crystal & space group & case & functional & result \\
\hline
RuAl & Pm-3m & randomly placed W atoms on Al sites, 2.8 per 100 lattice sites, or 6% of the Al sites & DFT-PBEsol & typical nearest-neighbor distance d(W–W) 4.72 angstrom; typical separation of W from its nearest Al neighbour 2.97 angstrom; typical separation of W from its nearest Ru neighbour 2.57 angstrom; typical nearest-neighbor distance d(Al–Al) 2.96 angstrom; typical separation of Al from its nearest Ru neighbour 2.57 angstrom; typical nearest-neighbor distance d(Ru–Ru) 2.97 angstrom \\
WSi$_{2}$ & I4/mmm & vacancies created by randomly removing W atoms, c = 3.2/100 per lattice site, or 10% relative to W sites only & DFT-PBEsol & typical nearest-neighbor distance d(W–W) 3.17 angstrom; typical separation of W from its nearest Si neighbour 2.58 angstrom; typical nearest-neighbor distance d(Si–Si) 2.58 angstrom \\